[SevenNet-0 (machine-learned potential)] Al1 In1 O3 (R3c, #161), neutral F_i center, 40-site supercell, all Δμ = 0 relative to the elemental phases: formation energy = 0.82 eV
[RPBE] Al2 Co1 (P2/m, #10) (remark: doubtful: it includes the strain energy of another functional's geometry): formation energy = -0.32 eV/atom
[MACE-MPA-0+D3(BJ) (machine-learned potential)] Bi1 Sb1 Te3 (R3m, #160): volume = 32.7 Å³/atom
[vdW-DF] Si2 Sn1 (Imma, #74), (100) surface plane, H-terminated 6.1 Å slab: calculated smallest direct gap = 1.112 eV